Q: What does optB88-vdW on rev-vdW-DF2 geometries give for an ordered monolayer of the thiol C2H6S (R-SH → RS* + ½ H2, R = ethyl) on bare Cu(111) substrate (molecules packed at 4.55 per nm², 1 to a cell) (remark: this kind of calculation missed its lab check; without the metal adatoms that real thiolates bind; such changes were mostly too negative; noisy by about 0.05 eV)?
A: The change in work function on coating is -1.32 eV.

Task: estimate the rev-vdW-DF2 result for an ordered monolayer of the amine C8H19N (R-NH2 → RNH2*, R = octyl) on bare monoclinic ZrO2(-111) (2.25 molecules per nm², 1 per cell) (remark: this kind of calculation missed its lab check; such changes were mostly too negative).
Answer: change in work function on coating (the step in the vacuum level, with no band bending) -1.59 eV

Q: What does r²SCAN+rVV10 on rev-vdW-DF2 geometries give for an ordered monolayer of the sulfonic acid C8H18O3S (R-SO3H → RSO3* + ½ H2, R = octyl) on bare Mo(110) substrate (molecules packed at 4.09 per nm², 2 to a cell) (remark: this kind of calculation missed its lab check; such changes were mostly too negative)?
A: The change in work function on coating is -3.03 eV.

Task: estimate the optB88-vdW on rev-vdW-DF2 geometries result for an ordered monolayer of the phosphonic acid C2H7O3P (R-PO(OH)2 → RPO3H* + H*, R = ethyl, H* on a surface anion) on bare Cu2O(111) (3.23 molecules per nm², 1 per cell) (remark: this kind of calculation missed its lab check; such changes were mostly too negative; a non-stoichiometric surface may be more stable; includes a rearrangement of the surface).
Answer: change in work function on coating (the step in the vacuum level, with no band bending) -1.00 eV

Task: estimate the BEEF-vdW on rev-vdW-DF2 geometries result for an ordered monolayer of the thiol C12H10S (R-SH → RS* + ½ H2, R = biphenyl-4-yl) on bare TiN(100) surface (molecules packed at 3.74 per nm², 1 to a cell) (remark: this kind of calculation missed its lab check; such changes were mostly too negative).
Answer: change in work function on coating 0.97 eV

Task: estimate the r²SCAN+rVV10 on rev-vdW-DF2 geometries result for an ordered monolayer of the phosphonic acid C10H6F17O3P (R-PO(OH)2 → RPO3H* + ½ H2, R = 1H,1H,2H,2H-perfluorodecyl) on bare W(110) substrate (molecules packed at 2.36 per nm², 1 to a cell) (remark: this kind of calculation missed its lab check; such changes were mostly too negative).
Answer: change in work function on coating -2.01 eV

Task: estimate the BEEF-vdW on rev-vdW-DF2 geometries result for an ordered monolayer of the thiol C18H38S (R-SH → RS* + H*, R = octadecyl, H* on a surface anion) on pristine (101) face of TiO2 in the anatase structure (molecules packed at 3.45 per nm², 2 to a cell) (remark: this kind of calculation missed its lab check; such changes were mostly too negative; protons moved, so the layer isn't quite the equation's product).
Answer: change in work function on coating (the step in the vacuum level, with no band bending) -1.70 eV

Task: estimate the optB88-vdW on rev-vdW-DF2 geometries result for an ordered monolayer of the thiol C6H5F9S (R-SH → RS* + H*, R = 1H,1H,2H,2H-perfluorohexyl, H* on a surface anion) on bare monoclinic WO3(001) (1.84 molecules per nm², 1 per cell) (remark: this kind of calculation missed its lab check; such changes were mostly too negative; protons moved, so the layer isn't quite the equation's product).
Answer: change in work function on coating (the step in the vacuum level, with no band bending) -0.46 eV

Task: estimate the optB88-vdW on rev-vdW-DF2 geometries result for an ordered monolayer of C6H6O (R-OH → RO* + H*, R = phenyl, H* on a surface anion) on bare α-Al2O3(0001) (5.11 molecules per nm², 2 per cell) (remark: this kind of calculation missed its lab check; such changes were mostly too negative).
Answer: change in work function on coating (the step in the vacuum level, with no band bending) 1.51 eV

Task: estimate the BEEF-vdW on rev-vdW-DF2 geometries result for an ordered monolayer of the alcohol C18H38O (R-OH → RO* + H*, R = octadecyl, H* on a surface anion) on bare (001)-oriented monoclinic HfO2 surface (molecules packed at 3.79 per nm², 1 to a cell) (remark: this kind of calculation missed its lab check; such changes were mostly too negative).
Answer: change in work function on coating (the step in the vacuum level, with no band bending) -1.29 eV

Q: What does rev-vdW-DF2 give for an ordered monolayer of the thiol C7H8S (R-SH → RS* + ½ H2, R = benzyl) on bare Ru(0001) substrate (molecules packed at 3.17 per nm², 1 to a cell) (remark: this kind of calculation missed its lab check; such changes were mostly too negative)?
A: The change in work function on coating is -1.80 eV.

Task: estimate the optB88-vdW on rev-vdW-DF2 geometries result for an ordered monolayer of the alkene C4H8 (Si-H* + R-CH=CH2 → Si-CH2CH2R*, R = ethyl) on Si(100)-(2×1), with one H on each dimer atom (3.38 molecules per nm², 2 per cell) (remark: this kind of calculation missed its lab check; such changes were mostly too negative).
Answer: change in work function on coating (the step in the vacuum level, with no band bending) -0.68 eV

Q: What does optB88-vdW on rev-vdW-DF2 geometries give for an ordered monolayer of the silanetriol C12H12O3Si (O-H* + R-Si(OH)3 → O-Si(OH)2R* + H2O, R = biphenyl-4-yl) on α-cristobalite SiO2(101) with 4.9 single silanols per nm² (2.45 molecules per nm², 1 per cell) (remark: this kind of calculation missed its lab check; such changes were mostly too negative; the silanes aren't cross-linked)?
A: The change in work function on coating (the step in the vacuum level, with no band bending) is -1.84 eV.

Task: estimate the rev-vdW-DF2 result for an ordered monolayer of the carboxylic acid C13H26O2 (R-COOH → RCOO* + ½ H2, R = dodecyl) on bare Ta(110) (5.21 molecules per nm², 2 per cell) (remark: this kind of calculation missed its lab check; such changes were mostly too negative; a carboxylate has bent over, and binds through its carbon too).
Answer: change in work function on coating -1.78 eV